Computed values

r2SCAN meta-GGA gives the (100) surface of AgAlGeO4 (space group I-4) (ending in half a plane of O over O) a surface energy of 1.22 J/m².
r2SCAN meta-GGA predicts that a (0 1 0)-oriented InCuSeS surface (space group Cc, #9) (Se-terminated, with In beneath) has a surface energy of 0.45 J/m².
r2SCAN+rVV10 predicts that a (-1 1 1)-oriented AsS2 surface (space group P-1, #2) (AsS-terminated, with S beneath) has a surface energy of 0.22 J/m².
r2SCAN+rVV10 predicts that a (1 1 1)-oriented PrTeCl surface (space group P4/nmm, #129) (Pr-terminated, with Te beneath) has a surface energy of 0.61 J/m².